Calculated properties

PET-OMat-S (machine-learned potential) gives La2Co2NiPt (space group Pmma, #51) ((1+1) SL) a shear modulus (Hill average) of 27.38 GPa, a Young's modulus (Hill average) of 74.52 GPa, a Poisson's ratio (Hill average) of 0.361, a longitudinal speed of sound in a polycrystal of 3.764 km/s, a transverse speed of sound in a polycrystal of 1.756 km/s and an elastic Debye temperature of 216.0 K. SevenNet-l3i5 (machine-learned potential) predicts that ScRuGa (space group Imma, #74) has a shear modulus (Hill average) of 40.05 GPa, a Young's modulus (Hill average) of 109.0 GPa, a Poisson's ratio (Hill average) of 0.361, a longitudinal speed of sound in a polycrystal of 5.091 km/s, a transverse speed of sound in a polycrystal of 2.376 km/s and an elastic Debye temperature of 310.8 K. SevenNet-l3i5 (machine-learned potential) predicts that HfZrGe2 (space group Pmc2_1, #26) ((2+2) SL) has a shear modulus (Hill average) of 43.59 GPa, a Young's modulus (Hill average) of 117.3 GPa, a highest zone-centre vibration of the computed cell of 242.1 cm⁻¹, a Poisson's ratio (Hill average) of 0.345, a longitudinal speed of sound in a polycrystal of 4.487 km/s and a transverse speed of sound in a polycrystal of 2.180 km/s. MACE-MPA-0 (machine-learned potential) predicts that CrMoAs4 (space group P-3m1, #164) ((2+2) SL) (remark: doubtful: it relaxed to a cell whose proportions differ from the given one's by over 8%) has a shear modulus (Hill average) of 26.75 GPa, a Young's modulus (Hill average) of 73.25 GPa, a Poisson's ratio (Hill average) of 0.369, a longitudinal speed of sound in a polycrystal of 4.294 km/s, a transverse speed of sound in a polycrystal of 1.954 km/s and an elastic Debye temperature of 251.7 K. PET-OMat-S (machine-learned potential) gives Cu4Ge2TeSSe4 (space group Cm, #8) ((1+1) SL) a shear modulus (Hill average) of 23.34 GPa, a Young's modulus (Hill average) of 61.83 GPa, a highest zone-centre vibration of the computed cell of 267.3 cm⁻¹, a Poisson's ratio (Hill average) of 0.324, a longitudinal speed of sound in a polycrystal of 4.083 km/s and a transverse speed of sound in a polycrystal of 2.082 km/s. MACE-MPA-0 (machine-learned potential) predicts that Hf2Ta2WRu (space group P4/mmm, #123) ((1+1) SL) has a shear modulus (Hill average) of 61.34 GPa, a Young's modulus (Hill average) of 166.8 GPa, an elastic constant C11 of 327.1 GPa, an elastic constant C12 of 138.1 GPa, an elastic constant C13 of 140.4 GPa and an elastic constant C33 of 292.2 GPa. MACE-MPA-0 (machine-learned potential) predicts that Nb2CrIr (space group P4/mmm, #123) has a shear modulus (Hill average) of 48.77 GPa, a Young's modulus (Hill average) of 136.8 GPa, an elastic constant C11 of 276.5 GPa, an elastic constant C12 of 202.2 GPa, an elastic constant C13 of 209.1 GPa and an elastic constant C33 of 323.0 GPa. PET-OMat-S (machine-learned potential) gives GdInAl2 (space group P4/mmm) a shear modulus (Hill average) of 47.94 GPa, a Young's modulus (Hill average) of 116.5 GPa, an elastic constant C11 of 126.0 GPa, an elastic constant C12 of 50.69 GPa, an elastic constant C13 of 33.98 GPa and an elastic constant C33 of 123.8 GPa. MACE-MPA-0 (machine-learned potential) gives Zr4In2AlGa (space group Cmmm, #65) ((1+1) SL) a shear modulus (Hill average) of 45.75 GPa, a Young's modulus (Hill average) of 118.8 GPa, a Poisson's ratio (Hill average) of 0.298, a longitudinal speed of sound in a polycrystal of 4.789 km/s, a transverse speed of sound in a polycrystal of 2.569 km/s and an elastic Debye temperature of 311.1 K. SevenNet-l3i5 (machine-learned potential) gives Sr2AlInSn3 (space group C2/m, #12) ((2+2) SL) a shear modulus (Hill average) of 10.28 GPa, a Young's modulus (Hill average) of 27.93 GPa, a Poisson's ratio (Hill average) of 0.359, a longitudinal speed of sound in a polycrystal of 2.940 km/s, a transverse speed of sound in a polycrystal of 1.379 km/s and an elastic Debye temperature of 149.5 K. PET-OMAD-S (machine-learned potential) gives Sr2InSi (space group Amm2) a shear modulus (Hill average) of 21.89 GPa, a Young's modulus (Hill average) of 54.03 GPa, a Poisson's ratio (Hill average) of 0.234, a longitudinal speed of sound in a polycrystal of 3.836 km/s, a transverse speed of sound in a polycrystal of 2.260 km/s and an elastic Debye temperature of 237.8 K. MACE-MPA-0 (machine-learned potential) predicts that BaAu2AlGa (space group Pmm2, #25) ((1+1) SL) has a shear modulus (Hill average) of 24.17 GPa, a Young's modulus (Hill average) of 63.72 GPa, a highest zone-centre vibration of the computed cell of 231.8 cm⁻¹, a Poisson's ratio (Hill average) of 0.318, a longitudinal speed of sound in a polycrystal of 3.194 km/s and a transverse speed of sound in a polycrystal of 1.649 km/s.